RuPtNiAl$_{3}$ (P4mm), V$_{Ni}$ (q = 0), 24-atom simulation cell; DFT-r2SCAN; mean radial shift ⟨Δr⟩ of the defect's first neighbours (negative if inward) -0.018 Å; greatest distance moved by any host atom 0.064 Å
MnTiF$_{6}$ (R$\bar{3}$), V$_{F}$ (q = 0), 32-atom simulation cell; DFT-r2SCAN; mean radial shift ⟨Δr⟩ of the defect's first neighbours (negative if inward) 0.117 Å; greatest distance moved by any host atom 0.403 Å
Y$_{3}$Pd$_{12}$Ag (P4/mmm), V$_{Y}$ (q = 0) (site 1 of 2), 32-atom simulation cell; DFT-r2SCAN; mean radial shift ⟨Δr⟩ of the defect's first neighbours (negative if inward) -0.084 Å; greatest distance moved by any host atom 0.165 Å
Sr$_{3}$Pd$_{7}$In$_{2}$ (C2/m), V$_{Pd}$ (q = 0) (6-fold site), 36-atom simulation cell; DFT-r2SCAN; mean radial shift ⟨Δr⟩ of the defect's first neighbours (negative if inward) -0.001 Å; greatest distance moved by any host atom 0.026 Å
YCu$_{6}$Ge$_{2}$ (P4/mmm), Cu$_{Ge}$ (q = 0), 36-atom simulation cell; DFT-r2SCAN; mean radial shift ⟨Δr⟩ of the defect's first neighbours (negative if inward) -0.021 Å; greatest distance moved by any host atom 0.099 Å
La$_{2}$Au$_{4}$Ga$_{3}$Sb (P$\bar{4}$m2), Ga$_{La}$ (q = 0), 30-atom simulation cell; DFT-r2SCAN; mean radial shift ⟨Δr⟩ of the defect's first neighbours (negative if inward) 0.020 Å; greatest distance moved by any host atom 0.165 Å
Ru$_{2}$Rh$_{3}$CoAl$_{6}$ (I4/mmm), Ru$_{Rh}$ (q = 0) (site 2 of 2), 24-atom simulation cell; DFT-r2SCAN; mean radial shift ⟨Δr⟩ of the defect's first neighbours (negative if inward) -0.024 Å; greatest distance moved by any host atom 0.026 Å
Ag$_{2}$Cr$_{3}$TaS$_{8}$ (P2/m), V$_{Cr}$ (q = 0) (site 1 of 2), 28-atom simulation cell; DFT-r2SCAN (remark: not the ground state); mean radial shift ⟨Δr⟩ of the defect's first neighbours (negative if inward) 0.065 Å; greatest distance moved by any host atom 0.230 Å
Pd$_{4}$CuAl$_{3}$ (P4/mmm), V$_{Pd}$ (q = 0) (8-fold site), 32-atom simulation cell; DFT-r2SCAN; mean radial shift ⟨Δr⟩ of the defect's first neighbours (negative if inward) -0.109 Å; greatest distance moved by any host atom 0.164 Å
ordered Ga$_{0.375}$Al$_{0.625}$As (Pm), V$_{Al}$ (q = 0) (site 3 of 5), 32-atom simulation cell; DFT-r2SCAN; mean radial shift ⟨Δr⟩ of the defect's first neighbours (negative if inward) -0.047 Å; greatest distance moved by any host atom 0.077 Å
HfZr$_{3}$NbN$_{5}$ (R3m), V$_{Zr}$ (q = 0) (site 3 of 3), 30-atom simulation cell; DFT-r2SCAN; mean radial shift ⟨Δr⟩ of the defect's first neighbours (negative if inward) 0.085 Å; greatest distance moved by any host atom 0.206 Å
Ag$_{9}$BS$_{6}$ (P1), V$_{Ag}$ (q = 0) (site 9 of 9), 32-atom simulation cell; DFT-r2SCAN; mean radial shift ⟨Δr⟩ of the defect's first neighbours (negative if inward) -0.013 Å; greatest distance moved by any host atom 2.621 Å
ordered Ga$_{0.75}$Al$_{0.25}$P$_{0.5}$As$_{0.5}$ (Fmm2), V$_{Ga}$ (q = 0) (site 1 of 2), 32-atom simulation cell; DFT-r2SCAN; mean radial shift ⟨Δr⟩ of the defect's first neighbours (negative if inward) -0.105 Å; greatest distance moved by any host atom 0.242 Å
YFe3Ni2 (P6/mmm), neutral Y vacancy, 36-atom cell; DFT-r2SCAN; mean radial shift ⟨Δr⟩ of the defect's first neighbours (negative if inward) -0.346 Å; greatest distance moved by any host atom 0.346 Å
LaAu$_{2}$GaSi (P4/nmm), V$_{Si}$ (q = 0), 40-atom simulation cell; DFT-r2SCAN; mean radial shift ⟨Δr⟩ of the defect's first neighbours (negative if inward) 0.007 Å; greatest distance moved by any host atom 0.103 Å
MgCO$_{3}$ (P321), V$_{O}$ (q = 0) (site 2 of 2), 45-atom simulation cell; DFT-r2SCAN; mean radial shift ⟨Δr⟩ of the defect's first neighbours (negative if inward) -0.195 Å; greatest distance moved by any host atom 0.231 Å
Cs$_{2}$GeSe$_{3}$ (C2/m), V$_{Ge}$ (q = 0), 36-atom simulation cell; DFT-HSE06; mean radial shift ⟨Δr⟩ of the defect's first neighbours (negative if inward) -0.354 Å; greatest distance moved by any host atom 1.863 Å
CaMn$_{4}$Al$_{8}$ (I4/mmm), Al$_{Mn}$ (q = 0), 26-atom simulation cell; DFT-PBEsol (remark: not the ground state; doubtful); mean radial shift ⟨Δr⟩ of the defect's first neighbours (negative if inward) 0.083 Å; greatest distance moved by any host atom 0.117 Å
TiCuGeSi (P4/nmm), Si$_{Cu}$ (q = 0), 32-atom simulation cell; DFT-r2SCAN; mean radial shift ⟨Δr⟩ of the defect's first neighbours (negative if inward) 0.021 Å; greatest distance moved by any host atom 0.131 Å
ordered ZnS$_{0.2}$Se$_{0.6}$Te$_{0.2}$ (P1), V$_{Se}$ (q = 0) (site 3 of 3), 30-atom simulation cell; DFT-r2SCAN; mean radial shift ⟨Δr⟩ of the defect's first neighbours (negative if inward) -0.065 Å; greatest distance moved by any host atom 0.754 Å
BaPb$_{2}$Ti$_{3}$O$_{9}$ (Pm), Ba$_{Pb}$ (q = 0) (site 1 of 2), 30-atom simulation cell; DFT-r2SCAN; mean radial shift ⟨Δr⟩ of the defect's first neighbours (negative if inward) 0.026 Å; greatest distance moved by any host atom 0.048 Å
CaAg2ZnF8 (C2/m), neutral Ag vacancy, 24-atom cell; DFT-r2SCAN; mean radial shift ⟨Δr⟩ of the defect's first neighbours (negative if inward) 0.186 Å; greatest distance moved by any host atom 1.003 Å
Fr4ZnP2 (R-3m), neutral Zn vacancy, 28-atom cell; DFT-r2SCAN; mean radial shift ⟨Δr⟩ of the defect's first neighbours (negative if inward) 0.194 Å; greatest distance moved by any host atom 0.194 Å
PdCuSn4 (Fmmm), neutral Sn vacancy, 24-atom cell; DFT-r2SCAN; mean radial shift ⟨Δr⟩ of the defect's first neighbours (negative if inward) -0.067 Å; greatest distance moved by any host atom 0.507 Å
Ba$_{2}$Sr$_{2}$Pd (P4/mmm), V$_{Pd}$ (q = 0), 30-atom simulation cell; DFT-r2SCAN; mean radial shift ⟨Δr⟩ of the defect's first neighbours (negative if inward) 0.088 Å; greatest distance moved by any host atom 0.103 Å
Li$_{2}$NiO$_{6}$I (R3), V$_{Ni}$ (q = 0), 40-atom simulation cell; DFT-r2SCAN; mean radial shift ⟨Δr⟩ of the defect's first neighbours (negative if inward) 0.034 Å; greatest distance moved by any host atom 0.374 Å
V$_{4}$AgTe$_{8}$ (I$\bar{4}$m2), v$_{Te}$ (q = 0) (4-fold site), 26-atom simulation cell; DFT-r2SCAN; mean radial shift ⟨Δr⟩ of the defect's first neighbours (negative if inward) 0.174 Å; greatest distance moved by any host atom 0.196 Å
LiH$_{2}$N, V$_{Li}$ (q = 0) in a sheet, 48-atom simulation cell; DFT-r2SCAN (remark: doubtful: the result may have an error that comes from the set-up or the analysis); mean radial shift ⟨Δr⟩ of the defect's first neighbours (negative if inward) -0.239 Å
ordered Cd$_{0.875}$Hg$_{0.125}$Se$_{0.875}$Te$_{0.125}$ (Cm), V$_{Se}$ (q = 0) (site 7 of 7), 32-atom simulation cell; DFT-r2SCAN; mean radial shift ⟨Δr⟩ of the defect's first neighbours (negative if inward) -0.253 Å; greatest distance moved by any host atom 0.830 Å
ordered Si$_{0.5}$Ge$_{0.25}$Sn$_{0.25}$ (Pmm2), V$_{Ge}$ (q = 0) (next to 4 Si), 32-atom simulation cell; DFT-PBEsol; mean radial shift ⟨Δr⟩ of the defect's first neighbours (negative if inward) -0.417 Å; greatest distance moved by any host atom 1.032 Å
ordered In$_{0.25}$Ga$_{0.75}$P$_{0.75}$As$_{0.25}$ (R3m), V$_{Ga}$ (q = 0) (site 1 of 3), 32-atom simulation cell; DFT-r2SCAN; mean radial shift ⟨Δr⟩ of the defect's first neighbours (negative if inward) -0.568 Å; greatest distance moved by any host atom 2.181 Å
Ta$_{7}$Mo (R$\bar{3}$m), V$_{Ta}$ (q = 0) (next to 14 Ta), 32-atom simulation cell; DFT-r2SCAN (remark: doubtful: the result may have an error that comes from the set-up or the analysis); mean radial shift ⟨Δr⟩ of the defect's first neighbours (negative if inward) -0.035 Å